crystal  space group  system  functional  result
orthorhombic ordered Sc₀.₇₅In₀.₂₅N  Pmmm, orthorhombic  substitutional Zn impurity at the In site (Zn_In), substituted fraction x = 1/4  DFT-PBE  unit-cell edge length a 3.227 Å; lattice parameter b 4.548 Å; c 6.421 Å; average of the 6 shortest interatomic distances from the doping site 2.300 Å; change in average atomic volume -1.204 %
tantalum(IV) sulfide  -  2D form  DFT-PBEsol  average in-plane Young's modulus Y2D 108.3 N/m